{"compound": "ZrSiO4", "space_group": "I41/amd", "system": "La on Zr's site, charge +1, spin 1, about C1 symmetry, nucleus: O with 1 Si at 1.66 Å and 2 Zr at 2.20 to 2.30 Å, 2.26 Å from the atom with the most spin", "method": "HSE06", "remark": "the defect's images may have set the spin's place", "principal ¹⁷O hyperfine value (smallest in size) [MHz]": 1.31, "principal ¹⁷O hyperfine value (middle in size) [MHz]": 2.06, "principal ¹⁷O hyperfine value (largest in size) [MHz]": -84.5, "core-polarization part of the isotropic ¹⁷O hyperfine coupling [MHz]": 24.3}
{"compound": "hafnon (HfSiO4)", "system": "hafnium-site copper, charge -1, spin 1, about C2v symmetry, nucleus: O with 1 Si at 1.62 Å, 1 Cu at 2.18 Å and 1 Hf at 2.19 Å, 2.18 Å from the atom with the most spin, mean of 2 alike", "method": "HSE06", "principal ¹⁷O hyperfine value (smallest in size) [MHz]": -18.9, "principal ¹⁷O hyperfine value (middle in size) [MHz]": -19.4, "principal ¹⁷O hyperfine value (largest in size) [MHz]": -35.5, "core-polarization part of the isotropic ¹⁷O hyperfine coupling [MHz]": 4.03}
{"compound": "monoclinic ZrO2", "system": "zirconium-site tungsten, charge -1, spin 3/2, about C1 symmetry, nucleus: O with 2 Zr at 2.00 to 2.15 Å and 1 W at 2.03 Å, 2.03 Å from the atom with the most spin", "method": "HSE06", "principal ¹⁷O hyperfine value (smallest in size) [MHz]": 0.93, "principal ¹⁷O hyperfine value (middle in size) [MHz]": -1.68, "principal ¹⁷O hyperfine value (largest in size) [MHz]": 4.38, "core-polarization part of the isotropic ¹⁷O hyperfine coupling [MHz]": 0.94}
{"compound": "monoclinic HfO2", "space_group": "P21/c", "system": "In on Hf's site next to Nb on Hf's site, charge +1, spin 1/2, about C1 symmetry, nucleus: O with 3 Hf at 2.04 to 2.15 Å, 2.73 Å from the atom with the most spin", "method": "HSE06", "principal ¹⁷O hyperfine value (smallest in size) [MHz]": 0.13, "principal ¹⁷O hyperfine value (middle in size) [MHz]": 0.53, "principal ¹⁷O hyperfine value (largest in size) [MHz]": -30.2, "core-polarization part of the isotropic ¹⁷O hyperfine coupling [MHz]": 8.53}
{"compound": "α-Al2O3", "space_group": "R-3c", "system": "Au on Al's site, charge -1, spin 1/2, about C1 symmetry, nucleus: O with 3 Al at 1.80 to 1.94 Å and 1 Au at 2.05 Å, 2.05 Å from the atom with the most spin", "method": "HSE06", "principal ¹⁷O hyperfine value (smallest in size) [MHz]": -27.2, "principal ¹⁷O hyperfine value (middle in size) [MHz]": -27.4, "principal ¹⁷O hyperfine value (largest in size) [MHz]": -89.6, "core-polarization part of the isotropic ¹⁷O hyperfine coupling [MHz]": 16.6}
{"compound": "MgO", "space_group": "Fm-3m", "system": "B on Mg's site next to a vacancy of O, charge +2, spin 1/2, about Cs symmetry, nucleus: O with 6 Mg at 2.07 to 2.15 Å, 3.69 Å from the atom with the most spin", "method": "HSE06", "principal ¹⁷O hyperfine value (smallest in size) [MHz]": -15.6, "principal ¹⁷O hyperfine value (middle in size) [MHz]": -15.6, "principal ¹⁷O hyperfine value (largest in size) [MHz]": -24.3, "core-polarization part of the isotropic ¹⁷O hyperfine coupling [MHz]": 1.96}
{"compound": "wurtzite ZnO", "system": "defect pair of zinc-site silver and zinc-site sodium, charge 0, spin 1, about Cs symmetry, nucleus: O with 2 Zn at 1.95 Å, 1 Ag at 2.06 Å and 1 Na at 2.24 Å, 2.06 Å from the atom with the most spin", "method": "HSE06", "principal ¹⁷O hyperfine value (smallest in size) [MHz]": 6.80, "principal ¹⁷O hyperfine value (middle in size) [MHz]": 12.3, "principal ¹⁷O hyperfine value (largest in size) [MHz]": -88.4, "core-polarization part of the isotropic ¹⁷O hyperfine coupling [MHz]": 30.1}
{"compound": "bixbyite In2O3", "space_group": "Ia-3, no. 206", "system": "defect pair of indium-site gallium and the oxygen self-interstitial, charge +1, spin 1/2, on the In site with 6 O at a mean 2.19 Å, about C1 symmetry, nucleus: O with 3 In at 2.11 to 2.26 Å and 1 Ga at 2.21 Å, 2.61 Å from the atom with the most spin", "method": "HSE06", "principal ¹⁷O hyperfine value (smallest in size) [MHz]": 2.21, "principal ¹⁷O hyperfine value (middle in size) [MHz]": 2.89, "principal ¹⁷O hyperfine value (largest in size) [MHz]": -10.1, "core-polarization part of the isotropic ¹⁷O hyperfine coupling [MHz]": 3.02}
{"compound": "rutile TiO2", "system": "titanium-site ruthenium, charge 0, spin 1, about D2h symmetry, nucleus: O with 3 Ti at 1.91 to 1.99 Å, 5.39 Å from the atom with the most spin, mean of 4 alike", "method": "HSE06", "principal ¹⁷O hyperfine value (smallest in size) [MHz]": -0.04, "principal ¹⁷O hyperfine value (middle in size) [MHz]": 0.05, "principal ¹⁷O hyperfine value (largest in size) [MHz]": -0.69, "core-polarization part of the isotropic ¹⁷O hyperfine coupling [MHz]": 0.19}
{"compound": "alpha-quartz SiO2", "space_group": "P3_221, no. 154", "system": "oxygen-site tellurium, charge +1, spin 1/2, about C1 symmetry, nucleus: O with 2 Si at 1.61 to 1.62 Å, 2.97 Å from the atom with the most spin", "method": "HSE06", "principal ¹⁷O hyperfine value (smallest in size) [MHz]": -3.91, "principal ¹⁷O hyperfine value (middle in size) [MHz]": -3.91, "principal ¹⁷O hyperfine value (largest in size) [MHz]": -10.2, "core-polarization part of the isotropic ¹⁷O hyperfine coupling [MHz]": 1.44}
{"compound": "A-La2O3", "system": "defect pair of lanthanum-site hafnium and lanthanum-site hafnium, charge -1, spin 1/2, about C1 symmetry, nucleus: O with 4 La at 2.32 to 2.39 Å, 4.5 Å from the atom with the most spin", "method": "HSE06", "remark": "this charge is never the stable one; the cell is far too small for this state", "principal ¹⁷O hyperfine value (smallest in size) [MHz]": 1.20, "principal ¹⁷O hyperfine value (middle in size) [MHz]": 1.31, "principal ¹⁷O hyperfine value (largest in size) [MHz]": -9.73, "core-polarization part of the isotropic ¹⁷O hyperfine coupling [MHz]": 2.60}
{"compound": "beta-Ga2O3", "space_group": "C2/m", "system": "Ag on Ga's site, charge 0, spin 1, on the Ga site with 6 O at a mean 2.00 Å, about Cs symmetry, nucleus: O with 3 Ga at 1.86 to 2.05 Å and 1 Ag at 2.18 Å, 2.18 Å from the atom with the most spin, mean of 2 alike", "method": "HSE06", "principal ¹⁷O hyperfine value (smallest in size) [MHz]": -15.3, "principal ¹⁷O hyperfine value (middle in size) [MHz]": -15.3, "principal ¹⁷O hyperfine value (largest in size) [MHz]": -54.9, "core-polarization part of the isotropic ¹⁷O hyperfine coupling [MHz]": 10.8}
{"compound": "ordered Hf0.5Zr0.5O2", "space_group": "Pc, no. 7", "system": "defect pair of zirconium-site aluminum and oxygen-site nitrogen, polar orthorhombic phase, Hf and Zr in alternate (001) planes, charge +3, spin 1/2, on the O site with 1 Hf and 2 Zr at a mean 2.11 Å, about C1 symmetry, nucleus: O with 1 N at 1.32 Å, 1 Zr at 2.17 Å and 1 Hf at 2.51 Å, 1.32 Å from the atom with the most spin", "method": "HSE06", "principal ¹⁷O hyperfine value (smallest in size) [MHz]": 16.3, "principal ¹⁷O hyperfine value (middle in size) [MHz]": 18.5, "principal ¹⁷O hyperfine value (largest in size) [MHz]": -105, "core-polarization part of the isotropic ¹⁷O hyperfine coupling [MHz]": 32.4}
{"compound": "cubic Y2O3", "space_group": "Ia-3", "system": "Zn on Y's site, charge +2, spin 3/2, on the Y site with 6 O at a mean 2.28 Å, about C3 symmetry, nucleus: O with 3 Y at 2.30 to 2.39 Å, with the most spin, mean of 3 alike", "method": "HSE06", "remark": "a lower, rearranged state exists; the ground state is unsure", "principal ¹⁷O hyperfine value (smallest in size) [MHz]": 27.2, "principal ¹⁷O hyperfine value (middle in size) [MHz]": 27.7, "principal ¹⁷O hyperfine value (largest in size) [MHz]": -94.3, "core-polarization part of the isotropic ¹⁷O hyperfine coupling [MHz]": 34.5}
{"compound": "antiferrodistortive SrTiO3", "system": "titanium-site cobalt, charge +1, spin 1, about C1 symmetry, nucleus: O with 1 Co at 1.76 Å, 1 Ti at 2.25 Å and 4 Sr at 2.68 to 2.81 Å, 1.76 Å from the atom with the most spin", "method": "HSE06", "remark": "a lower, rearranged state exists; some of the distortion may be the host's own", "principal ¹⁷O hyperfine value (smallest in size) [MHz]": 14.4, "principal ¹⁷O hyperfine value (middle in size) [MHz]": -26.7, "principal ¹⁷O hyperfine value (largest in size) [MHz]": -29.2, "core-polarization part of the isotropic ¹⁷O hyperfine coupling [MHz]": 17.5}
{"compound": "argutite (GeO2)", "system": "germanium-site molybdenum, charge +1, spin 1/2, about D2h symmetry, nucleus: O with 2 Ge at 1.91 to 1.92 Å and 1 Mo at 1.92 Å, 1.92 Å from the atom with the most spin, mean of 2 alike", "method": "HSE06", "principal ¹⁷O hyperfine value (smallest in size) [MHz]": 0.78, "principal ¹⁷O hyperfine value (middle in size) [MHz]": 2.04, "principal ¹⁷O hyperfine value (largest in size) [MHz]": 5.32, "core-polarization part of the isotropic ¹⁷O hyperfine coupling [MHz]": -2.09}